AgMgSn$_2$Sr in I$\bar{4}$m2 / PBEsol / formation enthalpy: -0.46 eV per atom
Hg2Cu3S5 in R3m / vdW-DF3-opt1 / computed E$_{gap}$: 0.00 eV